compound & space group & case & theory & theoretical smallest direct gap [eV] \\
\hline
GeO2Sn & Pmn21 & - & HSE06 hybrid DFT & 2.756 \\
sulfur (S) & P3221 & +3% uniaxial strain along [1-100] & GW (G0W0 from PBE) & 3.257 \\
Zn2HfSnN4 & Pc & +1.5% uniaxial strain along [010] & HSEsol & 2.368 \\
GeN4SiZn2 & Pc & +1.5% biaxial strain in the (010) plane & HSE06@PBE & 3.977 \\
half-Heusler titanium nickel tin & - & +2.25% biaxial strain in the (001) plane, other dimensions held & rev-vdW-DF2 & 1.031 \\
BaO3Sr2 & P-3m1 & -2% uniaxial strain along [0001] & GW (G0W0 from PBE) & 4.191 \\
calcium selenate (CaSeO4) & Cmcm & on the lattice of CaSO4 & r2SCAN meta-GGA & 5.269 \\
Ge2SbScTe5 & P3m1 & +0.5% uniaxial strain along [11-20] & PBE+D2 & 0.372 \\